Calculations on the (11-21) InNiNd surface (space group P-62m, #189) (spin polarization neglected) with r²SCAN yield a surface formation energy of 1.08 J/m2.
Calculations on CaBa3H2S3 (space group P4/mmm, #123) with r²SCAN yield a crystallographic density D_x of 3.83 g/cm³, a ΔE vs. competing phases of 34 meV per atom and a cohesive energy of 4.22 eV atom⁻¹.
Calculations on ordered Sr0.5Ca0.5CO3 (space group R-3, #148) with r²SCAN yield a crystallographic density D_x of 3.10 g/cm³, a ΔE vs. competing phases of 22 meV per atom and a cohesive energy of 6.02 eV atom⁻¹.
With r2SCAN+rVV10, we obtain for SrSmInSeS3 (space group Pnma) (remark: 4f moments left out) a magnetic moment of 0.00 μ_B/atom.
With HSE, we obtain for Al2CuNdLa2O9 (space group P-3c1, #165) (remark: 4f levels left out) a calculated bandgap energy of 2.48 eV.
With rev-vdW-DF2, we obtain for BiTcO5 (space group P-1) an exfoliation energy normalised by in-plane area of 19.6 meV Å⁻².
With r²SCAN, we obtain for Hf6MnCa7N14 (space group R-3, #148) an atomic volume of 12.7 Å^3/atom.
Calculations on LaBaSbO (space group P4/nmm, #129) with r2SCAN+rVV10 yield an atomic volume of 28.7 Å^3/atom.
Calculations on ordered Cs0.25K0.75MgF3 (space group Cmcm, #63) with r²SCAN yield an incompressibility of 61 GPa.
Calculations on the (0001) Be3Tc surface (space group P63/mmc, #194) with r²SCAN yield a surface formation energy of 2.33 J/m2.
With r2SCAN+rVV10, we obtain for the (2 0 -1) In23MnAs7TeSe24 surface (space group Cm, #8) a surface formation energy of 0.60 J/m2.
Calculations on NbTi3O6 (space group R3, #146) with r²SCAN yield a crystallographic density D_x of 5.15 g/cm³, a ΔE vs. competing phases of 77 meV per atom, a cohesive energy of 6.72 eV atom⁻¹ and a density of states at the Fermi energy of 0.11 per eV per atom.
With HSE, we obtain for Sc4Sn3O12 (space group P-1) (carriers: electrons) an effective mass m* of electrons along the axis of smallest mass from the HSE06 hybrid functional of 0.44 m_e, a largest principal electron effective mass (HSE06) of 0.51 m_e, an assured DOS mass m_d* for electrons from HSE06 of 0.45 m_e, an electron Fermi-surface complexity factor calculated with the HSE06 hybrid functional of 1, an assured Fermi surface complexity factor for electrons from HSE06 of 1 and a minimum same-k energy spacing from the lowest conduction band to the next near the conduction band minimum in HSE06 of 0.98 eV.
Calculations on TlLiO2 (space group I41/amd, #141) with r2SCAN+rVV10 yield an atomic volume of 11.8 Å^3/atom.
With r²SCAN, we obtain for YPaO4 (space group C2/m) a magnetic moment of 0.00 μ_B/atom.
With G0W0@r2SCAN, we obtain for GeAs2O7 (space group P21/c, #14) a calculated E_g^QP (G₀W₀) of 5.99 eV.